First-principles data

Within ωB97X-D3(BJ), gaseous ReS3⁺ (singlet, cation of: rhenium trisulfide) is found to have a Re-S distance (center to ligand) of 2.061 Å and a S-Re-S angle of 108 degrees.